{"formula": "Al2In2PAs2Sb", "sg": "Cmmm", "xc": "PET-OMat-S (machine-learned potential)", "VRH shear modulus G [GPa]": 20.16, "polycrystalline Young's modulus (Hill) [GPa]": 54.83, "highest Γ-point phonon frequency of the simulation cell [1/cm]": 237.0, "Poisson's ratio (Hill)": 0.360, "isotropic aggregate VP [km/s]": 4.082, "S-wave velocity of the polycrystalline material [km/s]": 1.909}
{"formula": "monoclinic In₅GaSbAs₅", "sg": "Cm", "xc": "SevenNet-l3i5+D3(BJ) (machine-learned potential)", "VRH shear modulus G [GPa]": 19.84, "polycrystalline Young's modulus (Hill) [GPa]": 52.81, "highest Γ-point phonon frequency of the simulation cell [1/cm]": 215.4, "ΔE_mix vs. Cm In₅GaAs₆ and Cm In₅GaSb₆ [meV/atom]": 1.668, "Poisson's ratio (Hill)": 0.331, "HV (empirical estimate) [GPa]": 2.996}
{"formula": "trigonal InGaAlN₃", "sg": "P3m1", "xc": "PET-OMat-S (machine-learned potential)", "VRH shear modulus G [GPa]": 87.08, "polycrystalline Young's modulus (Hill) [GPa]": 219.4, "elastic tensor component C11 [GPa]": 283.3, "elastic tensor component C12 [GPa]": 87.35, "elastic tensor component C13 [GPa]": 72.69, "elastic tensor component C33 [GPa]": 342.3}
{"formula": "tetragonal SrCa₂PbO", "sg": "P4/mmm", "xc": "PBE+D3(BJ)", "remark": "doubtful", "VRH shear modulus G [GPa]": 43.97, "polycrystalline Young's modulus (Hill) [GPa]": 103.0, "Poisson's ratio (Hill)": 0.171, "isotropic aggregate VP [km/s]": 4.521, "S-wave velocity of the polycrystalline material [km/s]": 2.849, "θD^el [K]": 323.8}